Computed values

When tetragonal CuMg₂AlSe₄ [I-4, no. 82] is calculated with HSE06, the calculated Eg is 2.76 eV.
When rhombohedral Sr₂FePdO₆ [R-3, no. 148] is calculated with r²SCAN, the volume per atom is 11.8 Å³/atom.
We ran PBEsol on monoclinic In₄SbS₈ [Cm, no. 8] and found that its net magnetic moment μ is 0.00 μB/atom.
We ran HSE06 on Bi2AsS2 [C2/m] and found that its calculated min. direct gap is 0.68 eV.
When orthorhombic Na₂PdP [Cmcm, no. 63] is calculated with r2SCAN, for the best-conducting or the mean polarisation, the energy ħω_pl of the lowest plasma resonance (highest-conductivity or mean polarisation) is 1.34 eV.
When orthorhombic Be₂PN₃ [Cmc2₁, no. 36] is calculated with HSE06, the calculated Eg is 6.33 eV.
When a (001) slab of tetragonal ordered ScSe₀.₈S₀.₂ [I4/m, no. 87] is calculated with PBEsol, the vacuum work function is 3.17 eV.
We ran r2SCAN+rVV10 on rhombohedral Tl₆WO₁₂ [R-3, no. 148] and found that its maximum acousto-optical figure of merit n⁶p²/(ρv³) for longitudinal sound waves is 26.20 10⁻¹⁵ s³/kg, its highest value of the Brillouin figure n⁷p²/(ρv) is 1313.4 10⁻⁹ m² s/kg, its dn_avg/dP is -13.07 10⁻³ per GPa and its largest stress-optical coefficient is 10.9 per TPa.
When orthorhombic Zr₂Se [Pnnm, no. 58] is calculated with r²SCAN, the redness minus yellowness (a* − b*) is -3.1.
When trigonal SrRu₂O₆ [P-31m, no. 162] is calculated with r²SCAN, the lowest zone-center optical phonon frequency is 127 1/cm.
When hexagonal Cs₆SiS₄ [P6₃mc, no. 186] is calculated with r2SCAN+rVV10, from the optical spectrum, the free-carrier plasma frequency ωp is 1.15 eV.
We ran r²SCAN on orthorhombic Sr₂BeO₃ [Cmce, no. 64] and found that its crystallographic density Dx is 4.85 g/cm3, its ΔE vs. competing phases is 15 meV/atom and its cohesive energy (E_coh) is 5.62 eV per atom.
When monoclinic BiBO₃ [P2₁/c, no. 14] is calculated with strained cells' stresses (r2SCAN), the AMSET input longitudinal modulus is 107 GPa.
We ran r2SCAN+U on a (10-12) slab of trigonal Li₂CoO₂F [P-3m1, no. 164] (without spin polarization) and found that its surface energy per unit area is 1.48 J/m2.
When Mg2Zn3SeS4 [I-4m2] is calculated with HSE06, the calculated min. direct gap is 3.53 eV and the calculated band gap in the presence of spin-orbit coupling is 3.46 eV.
When the (001) surface of Cu2In2Se3S [C2] is calculated with r²SCAN, the surface energy per unit area is 0.45 J/m2.
We ran HSE06 on LiNbO3-type MgSnO₃ and found that its calculated Eg is 4.23 eV. In the lab, MgSnO3 (phase not stated) shows an optical gap of 3.38 eV (film, direct allowed, spray-deposited from 1:1 Mg:Sn solution, annealed at 500 C, Tauc plot).
When CuV2O6 [P-1] (gap: HSE06, wavelength: 589, thickness: 500) is calculated with an independent-particle absorption spectrum (r2SCAN+U, shifted to HSE06's gap), the calculated energy of the absorption threshold above the fundamental gap is 0.41 eV, the n(589 nm) is 2.29 and the birefringence at 589 nm is 0.252.
We ran r2SCAN+rVV10 on Ba5Sb2O2 [Cc] and found that its net magnetic moment μ is 0.00 μB/atom.
We ran Meep, on r2SCAN on rhombohedral Ti₄Co₃ [R-3, no. 148] and found that its dense-line contrast of the mask is 92.0 % and its two-pitch best-focus delta of the mask is 14.0 nm.
We ran strained cells' levels (r2SCAN, without spin-orbit coupling) on monoclinic Cu₂Ga₂Se₃S [C2, no. 5] and found that its electron DP constant is 6.9 eV.
When the (1-20) surface of Fe7Co4Ga [P-1] is calculated with r²SCAN, the surface energy per unit area is 2.39 J/m2.
When monoclinic Pb₄Zr₃TiO₁₂ [Pm, no. 6] is calculated with r2SCANh, the low-frequency dielectric constant is 62.1. When PbZr0.75Ti0.25O3 (alloy) is measured, the static permittivity is 380 (ceramic, doped with 1 mol% Nb2O5).
We ran r²SCAN on KNd2NbO6 [C2/m] (remark: 4f moments left out) and found that its net magnetic moment μ is 0.00 μB/atom.